When a vacant P lattice site in zinc blende BP (charge state +1, free-carrier scattering neglected) is calculated with PBEsol (partly with r²SCAN force constants) + T-matrix and Boltzmann transport (remark: the same calculation in r2SCAN missed its lab check on dopants that give free carriers; from a small supercell, whose images affect the defect strongly; a lower structure may have been missed; this charge state may not be the stable one), the critical defect concentration for a 10% drop in κ_L at 300 K is 1.8e+18 cm^-3 and the critical defect concentration for a 50% drop in κ_L at 300 K is 2.6e+19 cm^-3.

We ran r²SCAN on Al at the Σ13 (320)[001] symmetric tilt grain boundary in fcc Cu (on the most open Cu site of the GB, 1 solute/0.69 nm²) (remark: this method missed its lab check) and found that its dopant or impurity segregation energy, bulk Cu substitutional site as zero (negative if trapped) is -0.21 eV.

We ran HSE on the F_O–Va_Zn complex in wurtzite ZnO in P63mc, #186 (charge +1, spin 1, about Cs symmetry, nucleus: O with 3 Zn at 2.00 to 2.02 Å, with the most spin, mean of 2 alike) and found that its l = 1 component of the spin population in the atom's PAW sphere is 0.678 electrons.

We ran RPBE//rev-vdW-DF2 on Si2* → 2 Si* on Al/Ir-terminated IrAl(110) (remark: not checked against measurements) and found that its ΔE of reaction with adsorbates at infinite separation is -0.71 eV.

We ran HSE06 on r²SCAN geometries on an O atom (bonded to 3 In; 2.82 Å from the defect) at an O vacancy holding one H (charge +1; as H on metal; the missing O was bonded to 3 In; nearest metals In at 2.3 Å, In at 2.7 Å, In at 2.8 Å, In at 2.8 Å and In at 3.6 Å) in am-In2O3 (remark: such values missed their lab check; a learned potential made the glass) and found that its nuclear quadrupole coupling constant C_Q of ¹⁷O is 5.43 MHz.

We ran r²SCAN-D4//PBE0-D3(BJ) on the gas-phase reaction Mn(C5Me5)2 → Mn(C5Me5) + C5Me5 (remark: not checked against measurements; the functionals disagree widely) and found that its bond dissociation enthalpy at 298 K is 309.0 kJ/mol.

We ran r²SCAN+rVV10 on Pt(PF3)4 on α-cristobalite SiO2(101) with 4.9 single silanols per nm² (associative (non-dissociative) adsorption at 0.61 nm⁻²) and found that its surface distortion energy is 0.03 eV, its ΔE_def of the adsorbate is 0.03 eV, its adsorbate-surface interaction energy relative to the deformed fragments is -0.79 eV and its nonlocal dispersion component of E_ads is -0.47 eV.

When Mn solute at the (10-11)[1-210] symmetrical tilt grain boundary in hcp Ru (most energetically favourable site, 1 impurity atom per 0.66 nm²) is calculated with r²SCAN, the shortest Mn-Ru distance from the solute is 2.51 Å, the Mn solute charge from Bader analysis is 0.66 e, the Hirshfeld-projected local moment on the Mn impurity atom is 2.96 μB and the Voronoi polyhedral volume of the Mn solute atom is 12.9 Å^3.

We ran HSE06 ΔSCF on r²SCAN+rVV10 geometries on an N atom (in NH; bonded to H, and to F and 2 Al of the surface) of reacted NH (turned into FHN (with F from the slab, on Al)) on Al2O3(0001) (α phase, fluorinated, bridging F: 15.3 nm⁻²) (adsorbed at a surface density of 0.73 × 10¹⁴ per cm²) (remark: its lab check passed, but had no case like this; other products may be lower) and found that its BE(N 1s) relative to E_vac of the surface prior to adsorption (single-line experimental calibration) is 407.00 eV.

When Zn_i in 2H-WS2 is calculated with DD-RSH-CAM (remark: a lower state may be missing; this method missed its lab check), the E(1+/2+) - E_VBM is 0.57 eV, the E_CBM - E(1+/2+) is 1.05 eV, the E(0/1+) - E_VBM is 0.93 eV and the E_CBM - E(0/1+) is 0.69 eV.

We ran GGA-PBEsol on the band of the bend of OH bonded to three Mg (the lower in wavenumber of 2 such; 2 modes per cell) at the reacting site after the step O-H* + HfCl4 → O-HfCl3* + HCl on hydroxylated MgO(111), with 13.1 bridging OH per nm² (computational cell 0.9 nm² in area) (remark: not checked against measurements; the product may have lower forms; less sure, as it couples to atoms that were held; rough, from few k-points) and found that its IR band intensity per simulation cell (sum over both field directions parallel to the surface) is 100 km/mol.

We ran r²SCAN+rVV10 on Cl_N in free-standing monolayer h-BN (remark: depends on the cell's size; a lower bound, as the guest's own compounds aren't counted; not checked against measurements) and found that its ΔE_f, neutral charge state, B-rich, Cl supplied by Cl2 gas is 1.91 eV and its ΔE_f, neutral charge state, N-rich, Cl supplied by Cl2 gas is 4.60 eV.

When the reaction Nb(CH3O)5(g) + 8 SiH2I2(g) → NbSi2(s) + 5 SiI3OCH3(g) + SiH3I(g) + 13/2 H2(g) is calculated with r²SCAN+rVV10//rev-vdW-DF2 (remark: this method missed its lab check, putting depositions too far uphill), the electronic energy change of the reaction, ΔE is -3.38 eV, the reaction Gibbs energy at 200 °C with all gaseous species at partial pressures of 1 bar is -4.83 eV, the reaction Gibbs energy at 300 °C with all gaseous species at partial pressures of 1 bar is -5.11 eV and the reaction Gibbs energy at 400 °C with all gaseous species at partial pressures of 1 bar is -5.39 eV.

When Al randomly substituted for Lu in cubic Al3Lu in Pm-3m, #221 (23% of Lu sites, equivalent to 5.8 per 100 total lattice sites, no thermal vibrations, isotropic average) is calculated with LDA + Kubo-Greenwood on PBEsol geometries (remark: not checked against measurements), the residual resistivity ρ_0 is 44.3 μΩ-cm and the specific residual resistivity of the defects ρ_0/c is 7.7 μΩ cm per % of sites.

When the reaction Al(CH3)* + F* + CH4(g) → Al(CH3)2* + HF(g) at a top Al atom (originally bonded to 5 F) on amorphous AlF3 (a-AlF3) (periodic surface cell, 1.39 nm² in area) is calculated with r²SCAN+rVV10 (remark: not checked against measurements; a state may be metastable; one site of one small amorphous model), the ΔE_uptake of the ligand is 3.05 eV.

We ran LAK ΔSCF on r²SCAN geometries on an O atom (of a hydroxyl; neighbours In at 2.15 Å (which has 5 O), In at 2.18 Å (6 O), In at 2.43 Å (7 O); H at 0.978 Å; 0.98 Å from the defect) at interstitial H (charge +1; as a hydroxyl; nearest metals In at 2.6 Å, In at 2.7 Å, In at 2.8 Å, Ga at 2.8 Å and Zn at 2.9 Å) in melt-quenched amorphous InGaZnO4 (quench rate 270 K/ps) (remark: a learned potential made the glass; includes a lasting rearrangement of the glass; without the cell's charged background, about 0.2 eV higher per unit of positive charge) and found that its oxygen 1s core-level binding energy minus its mean value in the film without defects is 1.55 eV.

When the removal of one hydrogen atom from a free CF2=CH molecule to leave CF2C (parent molecule: 2,2-difluorovinyl radical) is calculated with ωB97M-V//ωB97X-D3(BJ) (remark: not checked against measurements), the dissociation energy at 0 K is 4.28 eV.

When 1T-TiTe2 in P-3m1, #164 (structure optimized with r2SCAN) is calculated with PBEsol + Boltzmann transport with a constant relaxation time (remark: the same calculation in r2SCAN missed its lab check on Hall coefficients for a constant mean free path; without dispersion, so weakly bound layers or chains may lie too far apart; the lattice has imaginary phonons at 295 K in one or more functionals; the mean Hall coefficient's sign depends on the scattering that is assumed; so anisotropic that a polycrystal's value can lie far from the mean), the ordinary R_H (B ∥ a, B → 0, 295 K) is -0.204 ×10⁻¹⁰ m³/C, the ordinary Hall coefficient R_0 in the low-field limit (T = 295 K, H ∥ c, negative for electrons) is 11.7 ×10⁻¹⁰ m³/C and the direction-averaged ordinary low-field Hall coefficient R_H at 295 K (negative for electrons) is 3.77 ×10⁻¹⁰ m³/C.

When ring scission of cyclo[CCCHCHCH]* giving the open chain CCHCHCHC* on Si-terminated NiSi2(111) is calculated with optB88-vdW//rev-vdW-DF2 (remark: not checked against measurements; the surface itself rearranges), the ΔE of reaction with adsorbates at infinite separation is 1.07 eV.

We ran ωB97M-V//ωB97X-D3(BJ) on neutral loss of AsH3 on electron ionization of gaseous ScCl3(AsH3) (products: ScCl3⁺ + AsH3 + 2 e⁻) (remark: not checked against measurements) and found that its reaction threshold energy from thermochemistry at 0 K is 11.70 eV.

We ran rev-vdW-DF2 on CH3Br adsorbed on Si-terminated tetragonal WSi2(112) and found that its shortest adsorbate-to-substrate Br–Si bond distance is 2.88 Å, its C–H bond length in the adsorbate is 1.09 Å and its C–Br bond length in the adsorbate is 1.97 Å.

When a Zn atom (neighbours O at 1.89, 1.92 and 2.09 Å; nearest metal Ga at 2.92 Å; 2.3 Å from the defect) at an O vacancy (charge +1; the missing O was bonded to 2 In and 2 Zn; nearest metals In at 1.9 Å, In at 2.3 Å, Zn at 2.3 Å, Zn at 2.4 Å and Zn at 3.4 Å) in a-InGaZnO (In:Ga:Zn = 1:3:2) is calculated with LAK on r²SCAN geometries (remark: a learned potential made the glass; this form is never the stable one in HSE06), the l = 0 component of the spin population in the atom's PAW augmentation sphere is 0.014 electrons, the p contribution to the atom's net spin in its projector augmented-wave (PAW) sphere is 0.015 electrons and the l = 2 spin population in the atom's PAW augmentation sphere is 0.009 electrons.

When Be_Si in 3C-SiC (defect charge -1, spin magnetic moment 1 μ_B) is calculated with r²SCAN, the Be off-centering distance d_off is 0.23 Å.

When AlF* on Al-terminated γ-TiAl(110) (slab area 1.37 × 10⁻¹⁴ cm² per cell) is calculated with optB88-vdW//rev-vdW-DF2 (remark: not checked against measurements), the ΔE_ads per adsorbate (mean, 0.7 nm^-2, negative = exothermic) is -2.02 eV, the ΔE_ads per adsorbate (mean, 2.2 nm^-2, negative = exothermic) is -1.97 eV, the ΔE_ads per adsorbate (mean, 4.4 nm^-2, negative = exothermic) is -1.99 eV, the ΔE_ads per adsorbate (mean, 8.8 nm^-2, negative = exothermic) is -1.98 eV and the ΔE_ads per adsorbate (mean, 9.5 nm^-2, negative = exothermic) is -1.98 eV.

We ran r²SCAN+rVV10 with HSE06 band edges on O_i in alpha-GeSe (remark: a lower state may be missing; a further charge may be stable) and found that its highest stable defect charge state is 0.00 e and its lowest stable defect charge state is -2 e.

We ran optB88-vdW//rev-vdW-DF2 on the elementary step CHC(CF3)O* + * → CC(CF3)O* + H* on Rh(111) (remark: not checked against measurements) and found that its ΔE of reaction with adsorbates at infinite separation is 0.02 eV.

We ran r²SCAN+rVV10 with spin–orbit coupling on C on Se's site in free-standing monolayer 2H-MoSe2 (remark: such values missed their lab check) and found that its E(1-/0) - E_VBM is 1.08 eV, its E_CBM - E(1-/0) is 0.38 eV, its defect level ε(0/-1) with respect to the vacuum level is -4.40 eV, its E(2-/1-) - E_VBM is 2.05 eV, its E_CBM - E(2-/1-) is -0.59 eV and its defect level ε(-1/-2) with respect to the vacuum level is -3.43 eV.

When an interstitial O atom beneath the C54-TiSi2(111) surface with Si termination (axes a < b < c, the most weakly bound atom of an adsorbed layer of 10.3 O atoms/nm² (7 per cell), with the others left on the surface, most stable site up to 2.15 Å deep) is calculated with rev-vdW-DF2 (remark: this method missed its lab check on pure metals; the clean surface is partly reconstructed; metastable, as a structure with another adatom moved lies lower; reference state: metastable, as a structure with one of the layer's atoms under the surface lies lower), the ΔE vs. O(ads) is 0.57 eV.

When a self-supporting film (orientation (111), thickness 1.11 nm) of cubic Ir in Fm-3m, #225 (5 monolayers) is calculated with PBEsol on rescaled r²SCAN geometries (remark: not checked against measurements), the E − E_bulk per atom at 0 K is 0.426 eV per atom and the excess energy normalized by the nominal surface area at 0 K is 2.68 J/m².

We ran binary-encounter-Bethe (BEB) theory on Hartree-Fock orbitals with an ωB97M-V threshold on gaseous HfCp(OH)2 (name: (cyclopentadienyl)dihydroxohafnium) (remark: not checked against measurements; Hartree-Fock's electronic state may differ from DFT's) and found that its maximum total electron ionization cross section σ_max is 18.8 Å² and its energy of the electron-impact ionisation cross-section maximum is 76 eV.

We ran r²SCAN+rVV10 on a surface Co atom (bonded to 9 Co, and to C of the adsorbate; level with the adsorbate-free surface's top heavy atom) beside reacted PhSH (split into C6H5S (on Co) and H (on Co)) on clean (0001) surface of cobalt (adsorbed at a surface density of 1.19 × 10¹⁴ per cm²) (remark: other products may be lower) and found that its Co-Co bond length (min) is 2.40 Å, its max. Co-Co bond distance is 2.52 Å and its bond length between surface Co and adsorbate C is 1.99 Å.

When the reaction Cu(acac)2* → Cu(acac)* + acac* on Al-terminated θ-CuAl2(001) (acac: acetylacetonate) is calculated with r²SCAN+rVV10//rev-vdW-DF2 (remark: the same calculation in rev-vdW-DF2 missed its lab check; a bond is so stretched that an adsorbate may be little more than its pieces; the saddle has no imaginary mode on a rigid slab; the surface itself rearranges; it probably has a faster way to split), the E_TS − E_IS, with the adsorbed reactant as initial state is 0.31 eV.